When tetragonal intermetallic Mg<sub>5</sub>Sc<sub>4</sub> (101) [#139] (8.4-Å-thick slab) is calculated with HSE06 hybrid DFT, the calculated energy band gap is 0.0 eV.

When Sr2CoMoO6 [I4/m] is calculated with PBEsol+DMFT, the calculated energy band gap is 1.4 eV.

When tetragonal barium magnesium platinum germanide BaMgPtGe<sub>2</sub> (100) [#119] (4.4-Å-thick slab) is calculated with HSE03, the calculated energy band gap is 0.0 eV.

When monoclinic RuPS (100) [#14] (5.3-Å-thick slab) is calculated with HISS+SOC, the calculated energy band gap is 0.7 eV.

We ran HSE06 hybrid DFT on tetragonal cadmium tin selenide Cd<sub>3</sub>SnSe<sub>4</sub> (100) [#121] (9.4-Å-thick slab) and found that its calculated energy band gap is 0.6 eV.

When AuInTe4 [P-1] is calculated with HSE06 hybrid DFT (remark: doubtful), the calculated energy band gap is 0.0 eV.

When tetragonal intermetallic Ti<sub>5</sub>Rh<sub>4</sub>Pt (101) [#123] (5.7-Å-thick slab) is calculated with r2SCAN meta-GGA, the calculated energy band gap is 0.0 eV.

We ran HSE06 hybrid DFT on tetragonal rubidium sodium rhenium oxide RbNa<sub>2</sub>ReO<sub>4</sub> [#82] and found that its calculated energy band gap is 3.2 eV.

When orthorhombic intermetallic Fe<sub>7</sub>Co (110) [#69] (9.9-Å-thick slab) is calculated with DFT (PBEsol) (remark: doubtful), the calculated energy band gap is 0.0 eV.

When orthorhombic intermetallic NbSn (001) [#63] (11.1-Å-thick slab) is calculated with HSE06 hybrid DFT, the calculated energy band gap is 0.0 eV.

We ran HISS on trigonal lead manganese chloride PbMn<sub>2</sub>Cl<sub>6</sub> (11-20) [#162] (9.7-Å-thick slab) and found that its calculated energy band gap is 4.7 eV.

In the lab, MgCu2SiS4 (orthorhombic, Pmn21) shows a band gap of 3.2 eV. When tetragonal MgCu<sub>2</sub>SiS<sub>4</sub> [#121] is calculated with HSE06 hybrid DFT, the calculated energy band gap is 3.0 eV.

When the (001) surface of Y2Zr2N3 [C2/m] (5.5 Å film) is calculated with HSE06 hybrid DFT, the calculated energy band gap is 0.0 eV.

We ran DFT-LDA on tetragonal intermetallic NbRhAu (110) [#107] (7.1-Å-thick slab) and found that its calculated energy band gap is 0.0 eV.

We ran r2SCAN meta-GGA on tetragonal zirconium lead oxide ZrPbO<sub>4</sub> (100) [#109] (10.4-Å-thick slab) and found that its calculated energy band gap is 0.8 eV.

We ran HSE06 hybrid DFT on triclinic lithium tin chloride LiSn<sub>2</sub>Cl<sub>5</sub> [#1] and found that its calculated energy band gap is 3.2 eV.

When orthorhombic intermetallic Ir<sub>5</sub>Rh<sub>4</sub> (001) [#71] (11.4-Å-thick slab) is calculated with DFT-LDA, the calculated energy band gap is 0.0 eV.

We ran GW (G0W0@PBEsol) on orthorhombic Mg<sub>3</sub>S<sub>2</sub>Se (100) [#71] (9.3-Å-thick slab) and found that its calculated energy band gap is 2.8 eV.

When monoclinic CuGaOS (001) [#14] (5.9-Å-thick slab) is calculated with HLE16, the calculated energy band gap is 3.1 eV.

We ran HSE06 hybrid DFT on rhombohedral intermetallic SrMg<sub>2</sub>Cu<sub>2</sub>Sn<sub>2</sub> (10-11) [#166] (11.5-Å-thick slab) and found that its calculated energy band gap is 0.0 eV.

We ran DFT-LDA on rhombohedral scandium sulfide Sc<sub>3</sub>S<sub>2</sub> (11-20) [#166] (5.3-Å-thick slab) and found that its calculated energy band gap is 0.0 eV.

When the (100) surface of BaNi2Si [Pmmn] (4.0 Å film) is calculated with PBEsol+DMFT, the calculated energy band gap is 0.0 eV.

We ran MS0 on a (100) film of Ti2Pt (about 8 Å thick) and found that its calculated energy band gap is 0.0 eV.

We ran HSE06 hybrid DFT on tetragonal hafnium chromium nitride Hf<sub>3</sub>Cr<sub>2</sub>N<sub>5</sub> (110) [#139] (8.8-Å-thick slab) and found that its calculated energy band gap is 0.0 eV.